With DD-RSH-CAM, we obtain for Te vacancy in ScInTe3 [Cmc21] (site 4a at 0 0.06 0.75) (remark: further charges may be stable) a transition level (0/2+) above Ev of 0.22 eV, a transition level (0/2+) below Ec of 1.11 eV, a transition level (2-/0) above Ev of 1.22 eV and a transition level (2-/0) below Ec of 0.11 eV. With hybrid DFT (HSE06), we obtain for a vacancy on the O sublattice in α-vanadium pentoxide [Pmmn, no. 59] (4e site (0.25, 0.1, 0.49)) (remark: further charges may be stable) a double donor level (+/2+) above Ev of 1.88 eV and a double donor level (+/2+) below Ec of 1.38 eV. With hybrid DFT (HSE06), we obtain for an Al dopant on a Zn site in 4H-zinc sulfide [P63mc, no. 186] (at (0, 0, 0), Wyckoff 2a) a donor level (0/+) above Ev of 3.37 eV and a donor level (0/+) below Ec of 0.04 eV. Measurements on ZnS (phase not stated) find a defect level below the conduction band of 180 meV, or 0.18 eV (for Al, donor) and a defect level below the conduction band of 0.1 eV (for Al, donor, approximate). Calculations on a N dopant on an O site in orthorhombic Ag2BiO3 [Pnn2, no. 34] (4c lattice site at (0.2, 0.82, 0.82) in reduced coordinates) with hybrid DFT (HSE06) yield a transition level (-/2+) above Ev of 0.39 eV and a transition level (-/2+) below Ec of 1.19 eV. With r2SCAN with HSE06 band edges, we obtain for a B dopant on a Si site in langasite-type Ca3Al3NbSi2O14 an acceptor level (-/0) above Ev of 1.93 eV and an acceptor level (-/0) below Ec of 3.66 eV. Calculations on a vacancy on the O sublattice in orthorhombic Li2(OH)I [Pnma, no. 62] with r2SCAN with HSE06 band edges (remark: further charges may be stable) yield a transition level (0/2+) above Ev of 1.25 eV and a transition level (0/2+) below Ec of 4.20 eV. Calculations on a vacancy on the Mg sublattice in orthorhombic BaMgO2 [Cmcm, no. 63] with hybrid DFT (HSE06) yield a double acceptor level (2-/-) above Ev of 1.15 eV and a double acceptor level (2-/-) below Ec of 3.53 eV. Calculations on a Cr dopant on a Cd site in monoclinic Cd2Si2AsP3 [C2, no. 5] with r2SCAN with HSE06 band edges yield a donor level (0/+) above Ev of 0.34 eV, a donor level (0/+) below Ec of 1.56 eV, an acceptor level (-/0) above Ev of 1.47 eV and an acceptor level (-/0) below Ec of 0.44 eV. With r2SCAN with HSE06 band edges, we obtain for a Li dopant on a Zn site in trigonal barium zincate [P3121, no. 152] an acceptor level (-/0) above Ev of 0.82 eV and an acceptor level (-/0) below Ec of 3.12 eV. With hybrid DFT (HSE06), we obtain for a N dopant on an O site in rhombohedral RbSn2(PO4)3 [R-3, no. 148] (Wyckoff position 18f (0.09, 0.86, 0.7)) a donor level (0/+) above Ev of 1.32 eV, a donor level (0/+) below Ec of 4.38 eV, an acceptor level (-/0) above Ev of 3.10 eV and an acceptor level (-/0) below Ec of 2.60 eV. With r2SCAN+rVV10 with HSE06 band edges, we obtain for interstitial H in In2AlSb3 [I-4m2] a transition level (-/+) above Ev of 0.37 eV and a transition level (-/+) below Ec of 0.57 eV. Calculations on interstitial Sb in Ca2Sb2O7 [Imma] with hybrid DFT (HSE06) (remark: further charges may be stable) yield a transition level (3+/5+) above Ev of 1.09 eV, a transition level (3+/5+) below Ec of 2.70 eV, a triple donor level (2+/3+) above Ev of 2.99 eV, a triple donor level (2+/3+) below Ec of 0.80 eV, a double donor level (+/2+) above Ev of 3.60 eV and a double donor level (+/2+) below Ec of 0.19 eV.